Relaxed structures from a DFT study of interstitial P in MgZnSe2 (P-4m2)

They can include metastable forms and reference structures, such as a clean host or a free molecule. Learned potentials proposed many of the starting structures, and made any amorphous part.

A periodic cell (Mg12PSe24Zn12, charge +3), relaxed in r2SCAN+rVV10 with forces of up to 0.24 eV/Å left:
49
Lattice="-4.0806 -8.1612 -5.8158 4.0806 -8.1612 5.8158 -8.1612 4.0806 5.8158" pbc="T T T"
P -4.121 -8.06 -5.382
Se -3.946 -6.196 -4.039
Zn -6.152 -6.17 -2.725
Se -2.081 -12.312 -1.52
Se -6.173 -4.092 -1.466
Se -2.086 -4.034 -1.53
Se -6.088 -8.198 -1.42
Se -2.012 -8.17 -1.378
Mg -0.051 -3.855 -0.054
Mg -0.072 -12.413 -0.004
Mg -4.092 -12.223 0.039
Mg -4.106 -4.104 0.045
Mg -4.062 -8.197 0.135
Mg 0.037 -8.154 0.103
Mg -8.114 -8.139 0.066
Mg -8.058 -4.107 0.225
Se -0.205 -10.336 1.413
Se -0.132 -5.948 1.364
Se -4.036 -2.027 1.533
Se -8.111 -6.175 1.643
Se -4.098 -6.122 1.579
Se -8.062 -2.009 1.623
Se -4.148 -10.262 1.661
Se 0.151 -1.852 1.668
Zn 1.766 -10.364 2.75
Zn 1.798 -6.002 2.755
Zn -2.045 -6.107 2.883
Zn -2.069 -1.98 2.947
Zn -2.078 -10.201 2.991
Zn -6.11 -9.895 2.972
Zn -6.068 -6.07 2.989
Zn -6.02 -2.083 2.976
Zn -10.016 -6.101 3.124
Zn -9.962 -2.08 3.12
Se 1.706 -8.191 3.881
Se -1.935 -4.051 4.223
Se -2.021 -8.13 4.289
Se -6.128 -8.053 4.449
Se -6.106 -4.069 4.373
Se -6.086 -0.052 4.396
Se -6.332 -12.106 4.808
Mg -3.969 -4.075 5.662
Mg -4.016 -8.239 5.806
Mg 0.027 -8.191 5.795
Se 0.112 -6.144 7.339
Se -4.033 -6.108 7.354
Se -4.073 -2.103 7.41
Zn -1.903 -6.616 8.49
Mg -4.117 -4.148 8.957

A periodic cell (Mg12PSe24Zn12, charge +2, atomic moments summing to 0.6 μB), relaxed in r2SCAN+rVV10:
49
Lattice="-4.0806 -8.1612 -5.8158 4.0806 -8.1612 5.8158 -8.1612 4.0806 5.8158" pbc="T T T"
Zn -6.188 -6.097 -2.964
Zn -2.361 -10.171 -2.911
Zn -2.179 -6.035 -2.926
Se -2.067 -12.202 -1.596
Se -2.101 -8.115 -1.597
Se -6.152 -4.064 -1.576
Se -6.177 -8.107 -1.537
Se -2.114 -4.043 -1.529
Mg -4.113 -8.231 -0.089
Mg -8.171 -3.875 -0.11
Mg -0.054 -12.163 -0.038
Mg -4.161 -4.021 -0.032
Mg -0.078 -4.024 -0.03
Mg -0.177 -8.07 0.081
Se -3.909 -6.152 1.411
Se -0.08 -14.217 1.478
Se -4.073 -10.233 1.469
Se -0.001 -10.15 1.5
Se 0.027 -6.03 1.515
Se -8.343 -5.933 1.523
Se -4.157 -2.013 1.509
Se -0.188 -1.984 1.477
Se -8.248 -2.008 1.576
Zn -6.106 -10.505 2.771
Zn -6.186 -1.81 2.788
Zn -2.04 -10.192 2.867
Zn 2.006 -10.176 2.914
Zn -5.437 -6.923 2.929
Zn -1.93 -6.093 2.938
Zn -2.163 -1.999 2.929
P -7.441 -5.783 3.627
Se -2.048 -8.153 4.247
Se -6.27 -3.915 4.215
Se -6.157 -12.375 4.299
Se 2.02 -8.13 4.251
Se -2.115 -4.056 4.269
Se -6.139 0.04 4.346
Se -6.044 -8.625 4.411
Mg -0.003 -8.153 5.77
Mg 4.024 -8.098 5.792
Mg -4.099 -4.124 5.827
Mg -0.03 -4.106 5.753
Mg -4.075 -0.019 5.828
Mg -3.98 -8.178 5.878
Se -4.13 -6.133 7.334
Se -0.045 -6.125 7.289
Se -4.098 -2.06 7.312
Zn -2.052 -6.176 8.666
Zn -6.12 -2.032 8.713

A periodic cell (Mg12PSe24Zn12, charge +1), relaxed in r2SCAN+rVV10 with forces of up to 0.13 eV/Å left:
49
Lattice="-4.0806 -8.1612 -5.8158 4.0806 -8.1612 5.8158 -8.1612 4.0806 5.8158" pbc="T T T"
Zn -2.101 -6.109 -2.856
Zn -6.163 -5.813 -2.883
Se -1.962 -12.301 -1.51
Se -2.046 -8.195 -1.536
Se -6.351 -7.903 -1.537
Se -2.063 -4.042 -1.512
Se -6.15 -3.887 -1.445
Mg -4.125 -8.159 -0.082
Mg -3.982 -12.213 0.03
Mg -8.241 -4.046 0.005
Mg -4.069 -3.994 0.016
Mg -0.139 -0.082 0.144
Se 0.544 -2.266 1.348
Se -4.034 -6.098 1.436
Se -0.013 -10.256 1.506
Se -4.115 -10.151 1.487
Se 0.06 -6.2 1.485
Se -7.977 -6.086 1.509
Se -8.272 -2.016 1.536
Se -4.36 -1.832 1.484
Se -0.05 -14.304 1.603
P -2.372 -0.872 2.247
Zn -2.001 -6.27 2.785
Zn -1.265 -2.732 2.842
Zn -6.113 -10.202 2.932
Zn -2.054 -10.135 2.851
Zn -5.986 -6.138 2.909
Zn -9.892 -6.177 2.991
Zn -6.334 -2.054 2.983
Se -6.141 0.023 4.188
Se -6.079 -8.156 4.283
Se -2.058 -8.162 4.266
Se 2.026 -8.182 4.275
Se -1.95 -4.346 4.343
Se -6.094 -4.091 4.271
Se -6.233 -12.193 4.357
Mg -8.129 -0.165 5.693
Mg -8.091 -8.236 5.833
Mg -4.067 -8.139 5.826
Mg -0.016 -7.945 5.757
Mg -8.146 -4.161 5.793
Mg -4.065 -4.042 5.788
Mg -4.292 0.029 5.898
Se -4.105 -6.08 7.313
Se -4.048 -2.031 7.321
Se -0.044 -6 7.41
Zn -6.139 -6.109 8.685
Zn -2.117 -6.007 8.736
Zn -6.07 -2.082 8.706

A periodic cell (Mg12PSe24Zn12, charge -1), relaxed in r2SCAN+rVV10 with forces of up to 0.11 eV/Å left:
49
Lattice="-4.0806 -8.1612 -5.8158 4.0806 -8.1612 5.8158 -8.1612 4.0806 5.8158" pbc="T T T"
Zn -6.189 -6.34 -3.109
Zn -2.123 -6.145 -2.893
Zn -2.161 -10.242 -2.797
Se -6.222 -8.397 -1.581
Se -2.102 -12.32 -1.487
Se -2.169 -8.157 -1.476
Se -2.145 -4.104 -1.521
P -6.191 -5.346 -1.111
Mg -0.05 -4.105 -0.058
Mg -0.027 -12.307 -0.026
Mg -8.175 -8.067 0
Mg -0.071 -8.141 -0.042
Mg -4.272 -7.963 -0.05
Mg -8.151 -4.226 0.025
Mg -4.222 -4.232 -0.015
Se -0.014 -14.38 1.431
Se -0.008 -10.21 1.426
Se -4.175 -10.117 1.403
Se -0.024 -6.115 1.504
Se -0.028 -2.097 1.503
Se -4.08 -2.161 1.554
Se -8.247 -2.125 1.6
Se -8.284 -6.171 1.72
Se -4.057 -6.132 1.693
Zn -2.109 -9.884 2.616
Zn 2.008 -10.258 2.873
Zn -6.135 -10.229 2.893
Zn 2.018 -6.158 2.883
Zn -2.064 -2.203 2.88
Zn -6.14 -2.08 2.888
Zn -6.154 -6.146 2.966
Zn -2.008 -6.017 2.953
Se -6.086 -12.302 4.229
Se 2.029 -8.223 4.246
Se -6.123 -8.222 4.316
Se -2.046 -8.01 4.265
Se -6.157 -4.087 4.325
Se -6.144 -0.029 4.278
Se -2.051 -4.091 4.38
Se -2.114 -11.162 4.601
Mg -8.138 3.992 5.735
Mg -0.028 -8.355 5.757
Mg -4.057 -8.297 5.814
Mg -4.125 -4.103 5.853
Mg -0.017 -4.114 5.878
Se -0.076 -6.262 7.215
Se -4.117 -6.198 7.311
Se -4.111 -2.027 7.334
Zn -2.05 -6.184 8.675

A periodic cell (Mg12PSe24Zn12, charge -1), relaxed in r2SCAN+rVV10:
49
Lattice="-4.0806 -8.1612 -5.8158 4.0806 -8.1612 5.8158 -8.1612 4.0806 5.8158" pbc="T T T"
Zn -6.464 -6.112 -2.634
Se -1.926 -12.228 -1.617
Se -6.097 -8.202 -1.429
Se -1.926 -8.188 -1.446
Se -6.231 -4.039 -1.4
Se -1.995 -4.049 -1.434
Mg -3.912 -12.33 -0.009
Mg -3.997 -8.168 0.014
Mg -4.091 -4.059 -0.009
Mg -8.155 -8.139 0.052
Mg 0.037 -4.069 0.078
Mg -8.402 -3.943 0.054
Se -1.077 -14.316 1.203
Se -4.026 -10.255 1.469
Se -0.019 -10.329 1.506
Se 0.054 -6.163 1.525
Se -3.977 -6.097 1.486
Se -8.133 -6.042 1.477
Se -3.919 -2.037 1.536
Se 0.086 -1.979 1.526
Se -7.863 -2.003 1.6
Zn -6.101 -10.245 2.81
Zn -6.05 -6.062 2.79
Zn 2.002 -10.276 2.866
Zn -2.037 -10.248 2.91
Zn -1.972 -6.156 2.924
Zn -10.13 -6.088 2.903
Zn -1.912 -2.041 2.925
Zn -5.883 -2.038 2.973
Zn -9.949 -2.022 3.073
Se -6.134 -12.346 4.082
Se -6.045 -8.124 4.058
Se 2.096 -8.249 4.203
Se -2.002 -8.201 4.287
Se -6.029 -4.108 4.289
Se -1.913 -4.104 4.291
Se -6.102 -0.009 4.341
Mg -8.052 -12.195 5.769
Mg -7.986 -8.274 5.752
Mg -4.133 -8.273 5.751
Mg 0.096 -8.183 5.782
Mg -3.977 -4.137 5.783
Mg -8.05 -4.163 5.867
P -6.908 -10.228 6.903
Se -4.187 -6.212 7.234
Se -0.194 -6.192 7.328
Se -4.074 -2.083 7.277
Zn -2.211 -6.245 8.636
Zn -6.07 -2.081 8.726

A periodic cell (Mg24PSe48Zn24, charge -1), relaxed in r2SCAN+rVV10:
97
Lattice="0 8.1612 11.6317 8.1612 -12.2419 0 8.1612 12.2419 0" pbc="T T T"
Mg 0.064 0.051 0
Mg 8.042 0.061 0.027
Mg 8.047 4.037 0.022
P 2.981 2.049 1.042
Se 5.284 2.049 1.137
Se 8.158 -6.117 1.498
Se 4.064 -1.994 1.505
Se 8.139 -2.017 1.511
Se 12.227 -2.046 1.508
Se 12.25 2.056 1.485
Se 4.071 6.093 1.504
Se 8.143 6.121 1.504
Se 12.22 6.155 1.484
Se 8.158 10.218 1.508
Se 7.982 -10.194 1.558
Se 8.423 2.049 1.592
Zn 6.104 -6.105 2.864
Zn 10.199 -6.139 2.888
Zn 6.1 -2.017 2.881
Zn 10.186 -2.027 2.89
Zn 14.184 2.046 2.941
Zn 6.107 6.126 2.882
Zn 10.19 6.142 2.881
Zn 6.114 10.218 2.886
Zn 10.197 10.231 2.891
Zn 1.902 2.027 3.007
Zn 10.364 2.048 2.99
Zn 6.489 2.038 3.167
Se 6.082 -4.065 4.258
Se 10.18 -4.077 4.261
Se 10.215 -0.015 4.32
Se 14.255 -0.006 4.305
Se 2.014 4.105 4.324
Se 6.14 4.135 4.345
Se 10.223 4.128 4.295
Se 14.243 4.115 4.271
Se 6.106 8.169 4.267
Se 10.185 8.178 4.269
Se 6.134 -0.044 4.371
Se 10.166 12.211 4.356
Mg 8.129 -4.075 5.772
Mg 4.055 -0.004 5.841
Mg 4.064 4.039 5.8
Mg 8.188 4.143 5.808
Mg 16.281 4.085 5.782
Mg 12.239 4.167 5.824
Mg 4.059 8.161 5.787
Mg 8.144 8.187 5.79
Mg 12.216 8.191 5.801
Mg 8.124 12.226 5.846
Mg 8.182 -0.016 5.855
Mg 12.237 -0.003 5.854
Se 8.073 -6.128 7.275
Se 8.124 -2.066 7.325
Se 8.102 2.09 7.271
Se 12.225 2.104 7.287
Se 4.065 6.091 7.266
Se 8.185 6.158 7.317
Se 4.072 10.182 7.328
Se 8.161 14.302 7.31
Se 4.057 2.03 7.351
Se 12.214 6.184 7.36
Se 8.134 10.188 7.354
Se 12.208 10.201 7.362
Zn 10.15 2.112 8.621
Zn 1.983 6.069 8.588
Zn 6.11 6.113 8.636
Zn 10.179 -2.059 8.699
Zn 6.099 -2.037 8.731
Zn 6.107 2.041 8.716
Zn 10.179 6.18 8.747
Zn 14.258 6.163 8.736
Zn 6.095 10.197 8.75
Zn 10.166 10.208 8.746
Zn 6.113 14.319 8.662
Zn 10.173 14.265 8.731
Se 10.143 0.081 9.931
Se 1.986 8.065 9.949
Se 6.07 8.099 10.032
Se 6.074 12.308 10.023
Se 6.127 0.013 10.098
Se 2.017 4.084 10.068
Se 6.106 4.095 10.07
Se 10.181 4.11 10.078
Se 14.262 4.1 10.084
Se 10.135 8.19 10.148
Se 14.284 8.177 10.126
Se 10.135 12.244 10.126
Mg 8.223 -0.035 11.622
Mg 4.061 4.132 11.598
Mg 8.14 4.097 11.609
Mg 12.221 4.062 11.616
Mg 3.974 8.209 11.576
Mg 12.218 8.162 11.618
Mg 3.973 12.209 11.568
Mg 12.22 12.266 11.597
Mg 8.145 16.335 11.61

A periodic cell (Mg24PSe48Zn24, charge +1), relaxed in r2SCAN+rVV10:
97
Lattice="0 8.1612 11.6317 8.1612 -12.2419 0 8.1612 12.2419 0" pbc="T T T"
Mg 12.296 0.025 0.018
Mg 8.117 -8.19 0.072
Se 12.019 2.181 1.408
Se 4.128 -1.995 1.485
Se 8.193 -2.036 1.504
Se 12.267 -2.037 1.503
Se 4.178 2.07 1.464
Se 8.11 2.063 1.493
Se 4.073 6.143 1.508
Se 8.149 6.104 1.51
Se 12.205 6.214 1.482
Se 8.259 10.11 1.49
Se 8.364 -10.417 1.577
Se 8.126 -6.128 1.555
Zn 6.181 9.932 2.727
Zn 6.063 -5.781 2.841
Zn 10.207 -6.108 2.896
Zn 10.216 -2.032 2.893
Zn 6.161 -1.903 2.874
Zn 6.14 2.089 2.919
Zn 10.062 2.093 2.926
Zn 6.107 6.078 2.884
Zn 10.181 6.147 2.887
Zn 10.296 10.169 2.901
Zn 2.299 2.006 2.966
Zn 13.588 2.848 2.994
P 15.411 1.678 3.632
Se 10.265 0.034 4.25
Se 10.21 -4.066 4.274
Se 6.123 -3.866 4.31
Se 2.184 -0.048 4.293
Se 6.186 0.074 4.295
Se 2.021 4.076 4.257
Se 6.087 4.095 4.306
Se 10.138 4.118 4.295
Se 6.139 8.093 4.295
Se 10.225 8.158 4.295
Se 6.311 11.899 4.289
Se 14.05 4.651 4.482
Mg 16.24 4.052 5.71
Mg 8.174 -4.055 5.809
Mg 8.23 0.02 5.805
Mg 12.295 0.041 5.774
Mg 4.041 4.093 5.821
Mg 8.111 4.098 5.843
Mg 4.084 8.178 5.803
Mg 8.186 8.169 5.82
Mg 12.251 8.191 5.836
Mg 4.183 -0.002 5.856
Mg 8.341 12.246 5.853
Mg 12.047 4.206 5.973
Se 8.146 -6.132 7.28
Se 8.186 -2.014 7.334
Se 8.171 2.043 7.348
Se 4.108 2.056 7.344
Se 12.238 2.058 7.32
Se 4.078 6.14 7.319
Se 4.111 10.245 7.301
Se 8.138 14.316 7.311
Se 8.175 6.137 7.357
Se 8.211 10.197 7.355
Se 12.27 10.215 7.379
Se 12.196 6.225 7.452
Zn 6.156 -2.017 8.722
Zn 10.223 -2.003 8.696
Zn 10.191 2.028 8.742
Zn 6.144 2.054 8.745
Zn 2.018 6.145 8.654
Zn 6.122 6.133 8.699
Zn 14.305 6.139 8.704
Zn 6.148 10.223 8.695
Zn 10.225 10.204 8.75
Zn 6.123 14.307 8.706
Zn 10.196 14.331 8.659
Zn 10.161 6.173 8.81
Se 2.044 4.115 10.045
Se 10.148 12.298 10.037
Se 6.128 0.004 10.134
Se 10.157 -0.012 10.149
Se 6.137 4.101 10.096
Se 10.197 4.076 10.106
Se 14.286 4.099 10.086
Se 2.069 8.18 10.054
Se 6.138 8.177 10.066
Se 14.309 8.182 10.108
Se 6.105 12.267 10.066
Se 10.221 8.21 10.179
Mg 12.17 12.391 11.525
Mg 8.202 20.241 11.547
Mg 8.165 4.064 11.63
Mg 12.244 4.092 11.599
Mg 4.072 4.152 11.57
Mg 4.104 8.186 11.582
Mg 8.145 8.171 11.629
Mg 4.083 12.282 11.602
Mg 8.139 12.255 11.593
Mg 8.185 16.257 11.571

A periodic cell (Mg24PSe48Zn24, charge +3), relaxed in r2SCAN+rVV10 with forces of up to 0.11 eV/Å left:
97
Lattice="0 8.1612 11.6317 8.1612 -12.2419 0 8.1612 12.2419 0" pbc="T T T"
Mg 4.116 -4.107 0.012
Mg 8.142 4.116 0.015
Mg 4.173 0.009 0.138
P 8.103 12.265 0.321
Se 8.138 -6.22 1.49
Se 4.147 -2.069 1.54
Se 8.191 -2.069 1.489
Se 12.283 -2.04 1.472
Se 8.162 2.032 1.49
Se 12.254 2.016 1.476
Se 4.138 2.083 1.549
Se 4.075 6.133 1.501
Se 12.223 6.099 1.511
Se 8.127 6.21 1.497
Se 8.311 -10.332 1.633
Se 8.317 10.375 1.627
Zn 10.192 -6.133 2.828
Zn 10.23 -2.033 2.843
Zn 6.097 -6.141 2.861
Zn 6.202 -2.051 2.902
Zn 10.187 2.005 2.863
Zn 14.179 1.983 2.929
Zn 6.189 2.061 2.932
Zn 6.101 6.124 2.884
Zn 10.172 6.109 2.862
Zn 6.033 10.258 2.954
Zn 2.254 2.064 3.052
Zn 10.427 10.235 3.051
Se 10.235 -4.088 4.198
Se 14.3 4.048 4.225
Se 10.153 4.051 4.201
Se 6.124 8.19 4.237
Se 10.159 8.151 4.245
Se 6.088 -4.111 4.251
Se 2.07 0.035 4.346
Se 6.146 -0.011 4.278
Se 10.248 -0.027 4.262
Se 2.052 4.129 4.303
Se 6.109 4.106 4.282
Se 6.14 12.246 4.327
Mg 8.181 -4.099 5.615
Mg 8.199 0.055 5.734
Mg 12.198 3.974 5.682
Mg 12.242 -0.021 5.841
Mg 4.126 0.087 5.812
Mg 4.098 4.108 5.832
Mg 8.16 4.072 5.786
Mg 12.198 8.143 5.756
Mg 4.07 8.164 5.753
Mg 8.138 8.172 5.797
Mg 8.151 16.243 5.754
Mg 8.184 12.257 5.861
Se 12.06 6.029 7.153
Se 12.066 10.237 7.195
Se 8.126 -6.114 7.321
Se 8.124 -2.08 7.322
Se 8.17 2.023 7.32
Se 12.251 2.032 7.328
Se 8.091 6.118 7.295
Se 8.096 10.197 7.324
Se 4.086 2.083 7.366
Se 4.057 6.171 7.358
Se 4.049 10.151 7.361
Se 8.171 14.308 7.36
Zn 5.824 -1.916 8.604
Zn 2.08 5.801 8.641
Zn 13.967 5.954 8.579
Zn 10.23 -1.765 8.656
Zn 6.14 2.061 8.706
Zn 10.207 2.121 8.682
Zn 6.125 6.105 8.741
Zn 10.108 6.119 8.677
Zn 6.113 10.208 8.748
Zn 10.115 10.196 8.713
Zn 10.211 14.214 8.727
Zn 6.117 14.263 8.712
Mg 8.037 -4.1 8.872
Se 13.907 8.128 9.757
Se 6.103 -0.023 10.072
Se 10.192 0.086 10.133
Se 6.126 4.073 10.103
Se 10.187 4.11 10.085
Se 14.269 4.092 10.078
Se 10.125 8.147 10.057
Se 6.042 8.155 10.092
Se 6.117 12.246 10.098
Se 10.175 12.21 10.108
Se 10.188 16.243 10.176
Se 1.869 8.159 10.438
Mg 8.13 -0.088 11.593
Mg 8.164 4.026 11.623
Mg 12.22 4.068 11.598
Mg 8.104 8.145 11.601
Mg 12.132 8.148 11.603
Mg 12.219 12.24 11.61
Mg 4.103 12.264 11.627
Mg 8.116 16.417 11.626

A periodic cell (Mg24PSe48Zn24, atomic moments summing to 0.5 μB), relaxed in r2SCAN+rVV10:
97
Lattice="0 8.1612 11.6317 8.1612 -12.2419 0 8.1612 12.2419 0" pbc="T T T"
Mg 4.109 -4.038 0.001
Se 12.192 -2.094 1.435
Se 12.199 2.074 1.438
Se 8.209 10.157 1.447
Se 8.182 -10.176 1.454
Se 8.181 -6.083 1.509
Se 4.078 -2.019 1.544
Se 8.17 -2.025 1.536
Se 4.07 2.023 1.526
Se 8.17 2.025 1.525
Se 4.089 6.084 1.499
Se 8.199 6.09 1.502
Se 12.26 6.169 1.516
Zn 6.113 9.783 2.599
Zn 14.255 2.28 2.707
Zn 6.149 5.932 2.848
Zn 10.22 -6.125 2.893
Zn 6.147 -5.945 2.881
Zn 6.126 -1.992 2.903
Zn 10.211 -2.05 2.92
Zn 2.023 2.041 2.901
Zn 6.122 1.991 2.887
Zn 10.212 2.046 2.907
Zn 10.228 6.129 2.91
Zn 10.194 10.201 2.925
Se 14.289 4.303 4.244
Se 6.128 7.914 4.241
Se 10.227 -4.086 4.286
Se 6.133 -3.981 4.314
Se 6.125 0.003 4.311
Se 10.279 0.003 4.292
Se 6.133 3.983 4.294
Se 2.037 4.079 4.277
Se 10.231 4.082 4.283
Se 10.199 8.165 4.294
Se 10.127 12.246 4.297
Se 6.119 11.155 4.586
P 14.296 1.138 4.674
Mg 8.185 -4.078 5.817
Mg 4.048 0.002 5.788
Mg 8.199 -0.001 5.789
Mg 4.08 4.08 5.8
Mg 8.185 4.084 5.806
Mg 12.278 4.079 5.802
Mg 16.306 4.075 5.793
Mg 4.109 8.171 5.803
Mg 8.147 8.183 5.804
Mg 12.242 8.169 5.818
Mg 12.226 0.006 5.959
Mg 8.169 12.269 5.961
Se 8.175 -6.123 7.326
Se 8.173 -2.029 7.33
Se 4.098 2.038 7.319
Se 8.17 2.035 7.318
Se 4.09 6.123 7.323
Se 8.165 6.129 7.321
Se 12.247 6.122 7.332
Se 12.244 10.216 7.332
Se 12.218 2.087 7.416
Se 4.051 10.161 7.417
Se 8.202 10.175 7.413
Se 8.227 14.347 7.426
Zn 6.127 -2.017 8.697
Zn 6.134 2.051 8.696
Zn 10.166 2.052 8.745
Zn 2.05 6.125 8.698
Zn 6.13 6.124 8.702
Zn 10.202 6.136 8.697
Zn 14.294 6.122 8.697
Zn 6.131 10.189 8.745
Zn 6.142 14.287 8.737
Zn 10.269 14.301 8.75
Zn 10.17 -2.06 8.762
Zn 10.242 10.191 8.756
Se 6.129 0.019 10.084
Se 10.201 0.003 10.102
Se 2.096 4.102 10.098
Se 6.133 4.088 10.089
Se 10.176 4.102 10.085
Se 14.296 4.092 10.104
Se 2.033 8.137 10.118
Se 6.124 8.142 10.117
Se 10.214 8.147 10.113
Se 14.284 8.172 10.066
Se 6.129 12.237 10.113
Se 10.22 12.25 10.099
Mg 8.164 0.043 11.606
Mg 12.221 4.015 11.566
Mg 8.162 4.113 11.625
Mg 4.076 8.156 11.625
Mg 8.171 8.158 11.627
Mg 12.267 8.155 11.597
Mg 16.299 8.155 11.603
Mg 4.074 12.21 11.62
Mg 8.183 12.216 11.619
Mg 12.252 12.307 11.603
Mg 8.207 16.269 11.576

A periodic cell (Mg24PSe48Zn24, charge +2, atomic moments summing to 0.5 μB), relaxed in r2SCAN+rVV10:
97
Lattice="0 8.1612 11.6317 8.1612 -12.2419 0 8.1612 12.2419 0" pbc="T T T"
Mg 4.082 -4.096 0.019
Mg 8.143 -4.14 0.019
Mg 4.087 4.077 0.004
Mg 12.213 4.08 -0.001
Mg 4.136 -0.005 0.06
Mg 12.159 -0.006 0.057
P 0.275 0.028 0.488
Se 8.151 -6.237 1.498
Se 8.146 -2.072 1.509
Se 12.197 -2.058 1.526
Se 4.08 -2.049 1.539
Se 4.08 2.044 1.539
Se 8.147 2.038 1.47
Se 12.198 2.044 1.534
Se 4.065 6.11 1.52
Se 12.228 6.104 1.524
Se 8.142 6.213 1.47
Se 8.147 -10.288 1.702
Se 8.14 10.345 1.695
Zn 6.108 -6.146 2.878
Zn 10.188 -6.135 2.879
Zn 10.153 -2.055 2.906
Zn 6.135 -2.045 2.906
Zn 6.16 2.022 2.89
Zn 10.13 2.014 2.898
Zn 6.117 6.119 2.877
Zn 10.168 6.102 2.872
Zn 14.124 2.032 3.005
Zn 2.157 2.055 3.022
Zn 5.946 10.237 3.011
Zn 10.319 10.227 3.03
Se 6.148 4.066 4.239
Se 10.145 4.059 4.248
Se 6.111 -4.105 4.261
Se 10.202 -4.103 4.268
Se 6.136 -0.013 4.29
Se 10.168 -0.023 4.292
Se 14.273 0.02 4.347
Se 2.021 4.108 4.321
Se 14.278 4.089 4.311
Se 10.164 8.141 4.269
Se 6.132 8.156 4.265
Se 2.04 0.026 4.352
Mg 8.155 -4.091 5.731
Mg 4.126 4.009 5.749
Mg 8.151 -0.013 5.828
Mg 4.104 0.052 5.813
Mg 12.207 0.066 5.802
Mg 8.141 4.048 5.823
Mg 12.174 4.024 5.759
Mg 4.088 8.143 5.774
Mg 12.218 8.144 5.764
Mg 8.146 8.155 5.833
Mg 8.146 16.319 5.84
Mg 8.157 12.258 5.878
Se 4.21 6.053 7.211
Se 12.121 6.073 7.237
Se 4.207 10.235 7.218
Se 12.136 10.22 7.24
Se 8.139 6.096 7.333
Se 8.155 -6.07 7.413
Se 8.157 -2.11 7.41
Se 8.142 2.005 7.36
Se 4.08 2.051 7.364
Se 12.212 2.054 7.366
Se 8.157 10.194 7.35
Se 8.149 14.313 7.377
Zn 10.425 -1.918 8.607
Zn 2.266 5.969 8.602
Zn 14.056 6.025 8.644
Zn 5.906 -1.964 8.652
Zn 6.108 2.048 8.741
Zn 10.175 2.053 8.738
Zn 6.144 6.104 8.742
Zn 10.149 6.105 8.726
Zn 6.147 10.192 8.748
Zn 10.172 10.193 8.738
Zn 6.097 14.268 8.733
Zn 10.2 14.271 8.735
Mg 8.201 -4.087 9.225
Se 2.442 8.147 9.785
Se 14.004 8.149 9.935
Se 6.095 -0.027 10.103
Se 10.209 -0.024 10.101
Se 2.046 4.094 10.111
Se 6.112 4.071 10.122
Se 10.171 4.075 10.116
Se 14.25 4.095 10.102
Se 6.129 8.146 10.106
Se 10.187 8.145 10.097
Se 6.109 12.238 10.106
Se 10.191 12.236 10.1
Mg 8.15 -0.108 11.583
Mg 12.208 4.062 11.629
Mg 8.16 8.136 11.616
Mg 8.15 12.284 11.623
Mg 8.142 16.442 11.597

A periodic cell (Mg24PSe48Zn24, charge -1), relaxed in r2SCAN+rVV10:
97
Lattice="0 8.1612 11.6317 8.1612 -12.2419 0 8.1612 12.2419 0" pbc="T T T"
Mg 8.201 -4.191 0.042
Mg 12.163 -4.176 0.038
Mg 4.106 -4.069 0.001
Mg 8.116 4.083 0.026
Mg 12.25 4.087 0.023
Se 8.151 -10.158 1.496
Se 4.07 -2.018 1.516
Se 8.149 2.004 1.5
Se 12.235 2.01 1.499
Se 4.066 2.095 1.493
Se 8.137 6.137 1.539
Se 12.232 6.135 1.54
Se 8.143 10.222 1.51
Se 8.105 -2.081 1.583
Se 12.271 -2.066 1.576
Se 8.069 -6.161 1.692
Se 4.131 6.099 1.688
Zn 10.183 -6.127 2.944
Zn 10.191 -2.063 2.889
Zn 6.093 -2.027 2.932
Zn 6.101 2.047 2.875
Zn 10.192 2.032 2.881
Zn 14.279 2.045 2.877
Zn 2.031 2.06 2.878
Zn 10.183 6.149 2.895
Zn 6.12 10.22 2.918
Zn 10.185 10.227 2.878
Zn 6.052 -6.153 3.011
Zn 6.151 6.105 3
Se 6.088 -4.061 4.313
Se 10.189 -4.081 4.321
Se 2.025 0.02 4.271
Se 6.081 0.022 4.28
Se 10.189 -0.009 4.267
Se 14.294 0.02 4.275
Se 6.135 4.041 4.324
Se 14.24 4.029 4.337
Se 2.026 4.059 4.321
Se 10.186 4.087 4.259
Se 6.121 8.187 4.304
Se 10.181 8.196 4.28
Mg 8.13 -4.103 5.811
Mg 8.135 -0.051 5.765
Mg 12.243 -0.044 5.767
Mg 4.059 0.059 5.803
Mg 4.079 4.079 5.819
Mg 8.18 4.061 5.82
Mg 12.19 4.064 5.822
Mg 16.298 4.073 5.824
Mg 4.083 8.139 5.81
Mg 8.143 8.247 5.807
Mg 12.221 8.248 5.804
Mg 8.152 12.299 5.804
Se 8.132 -2.071 7.326
Se 8.117 1.978 7.272
Se 12.245 1.988 7.274
Se 8.111 6.172 7.263
Se 12.273 6.177 7.259
Se 4.082 10.173 7.323
Se 8.145 10.281 7.342
Se 12.237 10.281 7.338
Se 8.134 -6.133 7.35
Se 4.061 2.065 7.367
Se 4.078 6.109 7.35
Se 8.14 14.3 7.372
Zn 10.193 6.51 8.473
Zn 10.174 1.84 8.592
Zn 10.191 -2.203 8.678
Zn 6.115 -2.016 8.739
Zn 6.128 2.046 8.726
Zn 2.026 6.08 8.713
Zn 6.124 6.124 8.747
Zn 14.255 6.127 8.747
Zn 6.105 10.23 8.736
Zn 10.191 10.438 8.698
Zn 6.071 14.294 8.735
Zn 10.184 14.352 8.743
Se 10.178 -0.242 10.071
Se 6.128 0.022 10.125
Se 2.024 4.103 10.149
Se 6.155 4.081 10.112
Se 14.213 4.088 10.115
Se 2.028 8.075 10.118
Se 6.132 8.174 10.106
Se 14.249 8.177 10.107
Se 10.19 8.445 10.059
Se 6.078 12.262 10.126
Se 10.182 12.368 10.164
Se 10.182 5.243 10.461
P 10.185 2.917 10.558
Mg 8.137 -4.049 11.624
Mg 8.201 0.106 11.622
Mg 8.195 8.078 11.616
Mg 12.188 8.093 11.612
Mg 4.082 8.195 11.627
Mg 3.993 12.367 11.616
Mg 8.103 16.334 11.628
